| formula | symmetry | case | theory | remark | result |
|---|---|---|---|---|---|
| AlAgPtMo | F-43m, No. 216 | - | LAK | - | net magnetization 0.48 μB per atom |
| Cu$_3$Li | Pm-3m, No. 221 | - | HSE | - | density of states N(E) averaged over approximately E$_F$ ± 0.2 eV 0.275 states/eV per atom; average Fermi velocity 10.60 10⁵ m/s |
| AgIn5 | I4/mcm | - | DFT-LDA | doubtful: it includes the strain energy of another functional's geometry | ΔH$_f$ 0.01 eV atom⁻¹ |
| WMo6 | C2/m | +1.6% biaxial strain in the (001) plane | r²SCAN | - | length of lattice vector a 18.42 angstrom; lattice constant b 4.535 angstrom; cell parameter along the c axis 2.697 angstrom; D$_{calc}$ 11.25 g/cm3; ⟨d$_{NN}$⟩ 2.697 angstrom; minimum first-shell coordination distance d$_{min}$ of W 2.697 angstrom |